Simulation summary

crystal	symmetry	case	functional	remark	result
pristine rutile TiO2(110)	-	F atom (in C5HF6O2; bonded to C; one of 6 alike) of reacted hexafluoroacetylacetone (enol) (split into C5HF6O2 (on Ti) and H (on O)), adsorbed at an areal density of 0.87/nm²	r2SCAN ΔSCF on r2SCAN+rVV10 geometries	not checked against measurements; other products may be lower	core-level F 1s binding-energy shift (relative to F bonded to C in gaseous Hhfac, a mean over 6 such atoms) -0.85 eV; initial-state part of the F 1s shift (relative to F bonded to C in gaseous Hhfac, a mean over 6 such atoms) 0.27 eV; final-state (screening) part of the F 1s shift (relative to F bonded to C in gaseous Hhfac, a mean over 6 such atoms) -1.12 eV
bare Rh(111)	-	F atom (bonded to 2 Rh of the surface) of reacted ClF3 (split into Cl (on Rh) and 3 × F (on Rh)), coverage 1.01 per nm²	r2SCAN ΔSCF on r2SCAN+rVV10 geometries	not checked against measurements; other products may be lower	core-level F 1s binding-energy shift (relative to F bonded to Cl in gaseous ClF3, a mean over 3 such atoms, after adding the adsorbate-free surface's work function) -5.58 eV; initial-state part of the F 1s shift (relative to F bonded to Cl in gaseous ClF3, a mean over 3 such atoms, after adding the adsorbate-free surface's work function) -1.94 eV; final-state (screening) part of the F 1s shift (relative to F bonded to Cl in gaseous ClF3, a mean over 3 such atoms, after adding the adsorbate-free surface's work function) -3.64 eV
α-cristobalite SiO2(101) with 4.9 single silanols per nm²	-	F atom (in F4HO2W; bonded to W; accepting 2 H bonds from O; one of 4 alike) of the adsorbed product of the step O-WF5* + H2O2 → O-WF4(OOH)* + HF (earlier: WF6 binds at O-H and loses F as HF), coverage 0.61 per nm²	r2SCAN ΔSCF on r2SCAN+rVV10 geometries	not checked against measurements; the product may have lower forms	core-level F 1s binding-energy shift (relative to F bonded to W in gaseous WF6) -2.03 eV; initial-state part of the F 1s shift (relative to F bonded to W in gaseous WF6) -1.22 eV; final-state (screening) part of the F 1s shift (relative to F bonded to W in gaseous WF6) -0.81 eV
hydroxylated hexagonal La2O3(0001) (10.0 OH/nm²)	-	F atom (bonded to La of the surface; accepting 3 H bonds from O) of reacted XeF2 (split into Xe (with no bond to the surface) and 2 × F (on La)), adsorbed at an areal density of 0.83/nm²	r2SCAN ΔSCF on r2SCAN+rVV10 geometries	not checked against measurements; one of several forms of this termination; the surface is metastable, as it has a lower form; other products may be lower; a little less sure, as it converged slowly	core-level F 1s binding-energy shift (relative to F bonded to Xe in gaseous XeF2) -4.78 eV; final-state (screening) part of the F 1s shift (relative to F bonded to Xe in gaseous XeF2) -0.99 eV
a-Al2O3 with F coverage of 7.2 nm⁻²	-	F atom (bonded to C; one of 6 alike) of intact adsorbed hexafluoroacetylacetone (enol), adsorbed at an areal density of 0.90/nm²	HSE06 ΔSCF on r2SCAN+rVV10 geometries	not checked against measurements; one small patch, and a learned potential made the glass; the surface is metastable, as it has a lower form	core-level F 1s binding-energy shift (relative to F bonded to C in gaseous Hhfac, a mean over 6 such atoms) 0.24 eV
CaF2	Fm-3m	complex of the F self-interstitial and a Na dopant on a Ca site, charge 0, atom: F with 3 Ca at 2.30 to 2.32 Å, 1 Na at 2.50 Å and 1 F at 2.89 Å, 2.5 Å from the defect	PBEsol ΔSCF on r2SCAN geometries	such values missed their lab check, which had only other elements	core-level F 1s binding-energy shift (relative to the perfect crystal) -0.45 eV
beta-Ga2O3 (010) (clean surface)	-	F atom (in F5W; bonded to W; F-W 1.87 Å; one of 2 alike) of reacted WF6 (split into F5W (on Ga and O) and F (on Ga)), adsorbed at an areal density of 0.73/nm²	r2SCAN ΔSCF on r2SCAN+rVV10 geometries	not checked against measurements; the surface is metastable, as it has a lower form; other products may be lower	core-level F 1s binding-energy shift (relative to F bonded to W in gaseous WF6) -2.29 eV; initial-state part of the F 1s shift (relative to F bonded to W in gaseous WF6) -0.84 eV; final-state (screening) part of the F 1s shift (relative to F bonded to W in gaseous WF6) -1.45 eV
clean (10-10)-oriented AlN surface	-	F atom (in C4F3; bonded to C; F-C 1.34 Å; one of 2 alike) of reacted hexafluorobutadiene (split into 3 × F (on Al) and C4F3 (on Al and N)), adsorbed at an areal density of 1.08/nm²	r2SCAN ΔSCF on r2SCAN+rVV10 geometries	not checked against measurements; other products may be lower	core-level F 1s binding-energy shift (relative to F bonded to C in gaseous C4F6, a weighted mean over 6 such atoms) -3.25 eV; initial-state part of the F 1s shift (relative to F bonded to C in gaseous C4F6, a weighted mean over 6 such atoms) -1.60 eV; final-state (screening) part of the F 1s shift (relative to F bonded to C in gaseous C4F6, a weighted mean over 6 such atoms) -1.65 eV
beta-Si3N4 (0001) (clean surface)	-	F atom (in F3W; bonded to W, and to Si of the surface) of the adsorbed product of the step WF5* → WF4* + F* (earlier: WF6 dissociates at its bond to F), adsorbed at an areal density of 0.67/nm²	r2SCAN ΔSCF on r2SCAN+rVV10 geometries	not checked against measurements; the surface is metastable, as it has a lower form; the product may have lower forms	core-level F 1s binding-energy shift (relative to F bonded to W in gaseous WF6) -1.19 eV; initial-state part of the F 1s shift (relative to F bonded to W in gaseous WF6) -0.32 eV; final-state (screening) part of the F 1s shift (relative to F bonded to W in gaseous WF6) -0.87 eV
adsorbate-free W (110) facet	-	F atom (bonded to B, and to W of the surface; one of 3 alike) of intact adsorbed BF3, adsorbed at an areal density of 0.88/nm²	r2SCAN ΔSCF on r2SCAN+rVV10 geometries	not checked against measurements	core-level F 1s binding-energy shift (relative to F bonded to B in gaseous BF3, after adding the adsorbate-free surface's work function) -3.78 eV; initial-state part of the F 1s shift (relative to F bonded to B in gaseous BF3, after adding the adsorbate-free surface's work function) 0.16 eV; final-state (screening) part of the F 1s shift (relative to F bonded to B in gaseous BF3, after adding the adsorbate-free surface's work function) -3.94 eV
Si0.5Ge0.5(100) passivated with OH on the Si end and H on the Ge end of every dimer, switching sides from one dimer to the next in the row	-	F atom (bonded to Si of the surface; one of 2 alike) of reacted F2 (split into 2 × F (on Si)), adsorbed at an areal density of 0.82/nm²	HSE06 ΔSCF on r2SCAN+rVV10 geometries	not checked against measurements; one random arrangement of the alloy; other products may be lower	core-level F 1s binding-energy shift (relative to F bonded to F in gaseous F2) -6.15 eV
clean (001)-oriented monoclinic HfO2 surface	-	F atom (bonded to 2 Hf of the surface; F-surface Hf 2.06 to 2.16 Å) of reacted ClF3 (split into ClF (on O) and 2 × F (on Hf)), adsorbed at an areal density of 0.95/nm²	PBEsol ΔSCF on r2SCAN+rVV10 geometries	not checked against measurements; the surface is metastable, as it has a lower form; other products may be lower	core-level F 1s binding-energy shift (relative to F bonded to Cl in gaseous ClF3, a mean over 3 such atoms) -2.73 eV
Si(100)-(2×1):F with F–Si–Si–F dimers	-	F atom (in C5H2F6O2; bonded to C; F-C 1.33 Å; one of 3 alike) of reacted hexafluoroacetylacetone (enol) (inserted into a surface Si-Si bond), adsorbed at an areal density of 0.85/nm²	HSE06 ΔSCF on r2SCAN+rVV10 geometries	not checked against measurements; other products may be lower	core-level F 1s binding-energy shift (relative to F bonded to C in gaseous Hhfac, a mean over 3 such atoms) -0.83 eV
adsorbate-free Al (111) facet	-	F atom (bonded to Al of the surface; one of 2 alike) of reacted MoF6 (split into F4Mo (on Al) and 2 × F (on Al)), adsorbed at an areal density of 0.91/nm²	r2SCAN ΔSCF on r2SCAN+rVV10 geometries	not checked against measurements; other products may be lower	core-level F 1s binding-energy shift (relative to F bonded to Mo in gaseous MoF6, after adding the adsorbate-free surface's work function) -5.38 eV; initial-state part of the F 1s shift (relative to F bonded to Mo in gaseous MoF6, after adding the adsorbate-free surface's work function) -3.57 eV; final-state (screening) part of the F 1s shift (relative to F bonded to Mo in gaseous MoF6, after adding the adsorbate-free surface's work function) -1.81 eV
fluorinated ZnO(10-10) (wurtzite) with F at 11.9 per nm²	-	F atom (bonded to 2 Zn of the surface) of reacted ClF3 (split into ClF2 (on O and Zn) and F (on Zn)), adsorbed at an areal density of 0.75/nm²	HSE06 ΔSCF on r2SCAN+rVV10 geometries	not checked against measurements; the surface is metastable, as it has a lower form; other products may be lower	core-level F 1s binding-energy shift (relative to F bonded to Cl in gaseous ClF3, a mean over 3 such atoms) -1.82 eV